{"compound": "pre-reaction complex of the gas-phase ligand exchange RhCl3 + BBr3 → RhBrCl2 + BBr2Cl", "system": "singlet state", "method": "ωB97M-V//ωB97X-D3(BJ)", "remark": "not checked against measurements; a ground state's spin is unsure", "298 K enthalpy referenced to the isolated reactants [kJ mol⁻¹]": -69.1}
{"compound": "reactant complex of the gas-phase protolysis Mo((CH3)3CN)2(N(CH3)2)2 + CH3OH → Mo((CH3)3CN)2(N(CH3)2)(CH3O) + HN(CH3)2", "system": "singlet state", "method": "PW6B95-D3(BJ)//ωB97X-D3(BJ)", "remark": "not checked against measurements", "298 K enthalpy referenced to the isolated reactants [kJ mol⁻¹]": -25.8}
{"compound": "the reactant complex of the gas-phase oxidative addition Pt(CH3)2(cod) + HF → PtH(CH3)2(cod)F", "system": "singlet; cod: 1,5-cyclooctadiene", "method": "PW6B95-D3(BJ)//ωB97X-D3(BJ)", "remark": "not checked against measurements", "298 K enthalpy referenced to the isolated reactants [kJ mol⁻¹]": -29.1}
{"compound": "the reactant complex of the gas-phase protolysis RhH2Cl + H2 → RhH3 + HCl", "system": "singlet", "method": "PW6B95-D3(BJ)//ωB97X-D3(BJ)", "remark": "not checked against measurements", "298 K enthalpy referenced to the isolated reactants [kJ mol⁻¹]": -93.6}
{"compound": "the product complex of the gas-phase protolysis ReF6 + H2O2 → Re(OOH)F5 + HF", "system": "doublet", "method": "PW6B95-D3(BJ)//ωB97X-D3(BJ)", "remark": "not checked against measurements; strong spin-orbit coupling is left out", "298 K enthalpy referenced to the isolated reactants [kJ mol⁻¹]": -64.0}
{"compound": "the reactant complex of the gas-phase protolysis GeH(OH)3 + H2O → Ge(OH)4 + H2", "system": "singlet", "method": "r2SCAN-D4//ωB97X-D3(BJ)", "remark": "not checked against measurements", "298 K enthalpy referenced to the isolated reactants [kJ mol⁻¹]": -34.6}
{"compound": "the reactant complex of the gas-phase protolysis Ta(CH3O)3(NH2)2 + NH3 → Ta(CH3O)2(NH2)3 + CH3OH", "system": "singlet", "method": "ωB97M-V//ωB97X-D3(BJ)", "remark": "not checked against measurements", "298 K enthalpy referenced to the isolated reactants [kJ mol⁻¹]": -38.8}
{"compound": "reactant adduct Hf(N(CH3)2)4···OH of the gas-phase abstraction leading to Hf(CH3NCH2)(N(CH3)2)3 + H2O", "system": "S = 1/2", "method": "PBE0-D3(BJ)//ωB97X-D3(BJ)", "remark": "not checked against measurements", "298 K enthalpy referenced to the isolated reactants [kJ mol⁻¹]": -238.7}
{"compound": "the product complex of the gas-phase protolysis Ni(CH2CHCH2)2 + HBr → Ni(CH2CHCH2)Br + CH3CHCH2", "system": "singlet", "method": "ωB97M-V//ωB97X-D3(BJ)", "remark": "not checked against measurements", "298 K enthalpy referenced to the isolated reactants [kJ mol⁻¹]": -129.8}
{"compound": "reactant complex of the gas-phase reaction MoO2Br2 + Si(OH)3(Si(OH)3) → MoO2(Si(OH)3)Br + SiBr(OH)3", "system": "singlet; second reactant: a molecular model of an oxygen vacancy, which is an Si-Si bond; surface modeled: silica", "method": "PBE0-D3(BJ)//ωB97X-D3(BJ)", "remark": "not checked against measurements", "298 K enthalpy referenced to the isolated reactants [kJ mol⁻¹]": -66.0}
{"compound": "product complex of the gas-phase protolysis MnCp2 + HBr → MnCpBr + CpH", "system": "sextet", "method": "PBE0-D3(BJ)//ωB97X-D3(BJ)", "remark": "not checked against measurements; a ground state's spin is unsure", "298 K enthalpy referenced to the isolated reactants [kJ mol⁻¹]": -101.7}
{"compound": "the reactant complex of the gas-phase protolysis NbF5 + CH3SH → Nb(CH3S)F4 + HF", "system": "singlet", "method": "r2SCAN-D4//ωB97X-D3(BJ)", "remark": "not checked against measurements", "298 K enthalpy referenced to the isolated reactants [kJ mol⁻¹]": -69.5}